{"formula": "adsorbed Co monomer on compressively strained Cu(110) (3%, biaxial)", "xc": "r2SCAN+rVV10", "distance to the nearest Cu atom (at its lowest site) [Å]": 2.37, "height above the clean surface's outermost atom (at its lowest site) [Å]": 1.14, "Bader charge (at its lowest site) [e]": 0.16, "magnitude of its Hirshfeld spin moment (at its lowest site) [μB]": 2.08}